Simulation summary

r²SCAN+rVV10 predicts that the reaction Ta-O-H* + AlMe3 → Ta-O-AlMe2* + CH4 (next cycle's ligand exchange; following O-H* + TaCl5 → O-TaCl4* + HCl and then O-TaCl4* + H2O → O-TaCl3(OH)* + HCl and then O-TaCl3(OH)* + H2O → O-TaCl2(OH)2* + HCl and then O-TaCl2(OH)2* + H2O → O-TaCl(OH)3* + HCl and then O-TaCl(OH)3* + H2O → O-Ta(OH)4* + HCl; the grafted Ta is bonded to one O and one OH of the surface) on α-cristobalite SiO<sub>2</sub>(101) with a single-silanol surface concentration of 4.9 × 10¹⁴ cm⁻² (simulation cell of area 1.63 nm²) (remark: this method missed its lab check on barriers) has an activation barrier (from the adsorbed state) of 0.79 eV, a transition-state energy (relative to the separated reactants) of -0.78 eV and a reverse barrier (from the adsorbed products) of 2.04 eV.